| Formula | Space group | Case | Functional | Lower vibrational energy ħω of He perpendicular to the migration path (host atoms fixed) [meV] | Energy ħω of the higher of the two He modes transverse to the diffusion path (frozen lattice) [meV] |
|---|---|---|---|---|---|
| Co | P63/mmc | He migration by the interstitial mechanism, ferromagnetic, at the highest saddle for diffusion along [001], He next to 6 Co | RPBE | 39 | 39 |
| Ni2Si | Pnma | He migration by the interstitial mechanism, at the highest saddle for diffusion in three dimensions, He next to 3 Ni and 1 Si | r²SCAN | 65 | 78 |
| AlNi | No. 221 | He diffusing interstitially, at the highest-energy saddle point for 3D diffusion, He coordinated by 2 Ni and 3 Al | r²SCAN | 56 | 61 |